We ran r²SCAN on a neutral Ru vacancy defect (next to 2 Al, 3 Ni, 3 Ru and 6 Ti) in Ti2Ru2NiAl (P3m1, #156) (36-site supercell, all Δμ = 0 relative to the elemental phases) and found that its formation energy is 2.09 eV. When neutral antisite Ge on the Ga sublattice in LaZn2GaGe (P4/nmm, #129) (40-site supercell, all Δμ = 0 relative to the elemental phases) is calculated with SevenNet-0 (machine-learned potential), the formation energy is 0.07 eV. We ran SevenNet-0 (machine-learned potential) on a neutral Ti-on-Bi antisite in Ti4GeC2Bi (P-6m2) (32-atom cell, from the pure elements) and found that its formation energy is -0.01 eV. When neutral antisite Rh on the Nb sublattice in NbRhCo4 (F-43m, #216) (24-site supercell, all Δμ = 0 relative to the elemental phases) is calculated with PBEsol, the formation energy is 1.66 eV. When a neutral Zr vacancy defect in ZrPt6Cu (P4/mmm, #123) (32-site supercell, all Δμ = 0 relative to the elemental phases) is calculated with PET-MAD-S 1.6 (machine-learned potential), the formation energy is 5.69 eV. When a neutral In vacancy in Mg2Ni3In (P63/mmc) (36-atom cell, from the pure elements) is calculated with HSE06 (remark: doubtful: it includes the strain energy of another functional's geometry), the formation energy is 2.00 eV. We ran LDA on neutral antisite Mo on the Ti sublattice (site 1 of 2) in Ti2WMoS8 (Pmm2, #25) (24-site supercell, all Δμ = 0 relative to the elemental phases) (remark: doubtful: it includes the strain energy of another functional's geometry) and found that its formation energy is 0.55 eV. When a neutral Lu vacancy defect (next to 6 Se) in ordered LuSe0.75S0.25 (Pm-3m, #221) (32-site supercell, all Δμ = 0 relative to the elemental phases) is calculated with PET-OMat-S (machine-learned potential), the formation energy is -0.58 eV. We ran r²SCAN on a neutral Ga vacancy defect in Hf3GaN (Cmcm, #63) (30-site supercell, all Δμ = 0 relative to the elemental phases) and found that its formation energy is 3.04 eV. We ran PET-OMAD-S (machine-learned potential) on a neutral Zr vacancy defect (14-fold site) in Zr6PdBi2 (P31m, #157) (27-site supercell, all Δμ = 0 relative to the elemental phases) and found that its formation energy is 2.19 eV. We ran optB88-vdW on neutral antisite In on the Al sublattice in In2AlPAs2 (P-3m1, #164) (24-site supercell, all Δμ = 0 relative to the elemental phases) (remark: doubtful: it includes the strain energy of another functional's geometry) and found that its formation energy is 0.87 eV. When a neutral Se vacancy defect in CsRbTeSe (P3m1, #156) (36-site supercell, all Δμ = 0 relative to the elemental phases) is calculated with HSE06 (remark: doubtful: it includes the strain energy of another functional's geometry), the formation energy is 0.78 eV. When neutral antisite Mo on the W sublattice (next to 9 Co, 1 Mo and 2 W) in W2MoCo3 (Pmm2, #25) (36-site supercell, all Δμ = 0 relative to the elemental phases) is calculated with optB88-vdW (remark: doubtful: it includes the strain energy of another functional's geometry), the formation energy is -0.02 eV. We ran MACE-MPA-0 (machine-learned potential) on a neutral Sb vacancy in NaLi2Sb (Fm-3m) (32-atom cell, from the pure elements) and found that its formation energy is 3.25 eV. We ran PET-OMAD-S (machine-learned potential) on a neutral Ge vacancy defect (next to 2 Ge) in La3PdGe3 (Imm2, #44) (35-site supercell, all Δμ = 0 relative to the elemental phases) and found that its formation energy is 1.63 eV. We ran PBEsol on a neutral Si vacancy defect (site 2 of 4) in ZrMoSi4C6 (Pmm2, #25) (48-site supercell, all Δμ = 0 relative to the elemental phases) and found that its formation energy is 5.73 eV.